DFT results

crystal; space group; theory; Sr 4d contribution to N(E_F) in states per eV per Sr atom; Ca 3d contribution to N(E_F) in states per eV per Ca atom; Pd 4d contribution to N(E_F) in states per eV per Pd atom; Ga 4s contribution to N(E_F) in states per eV per Ga atom; Ga 4p contribution to N(E_F) in states per eV per Ga atom
orthorhombic GaPdCaSr; #38; r2SCAN; 0.51; 0.39; 0.18; 0.041; 0.74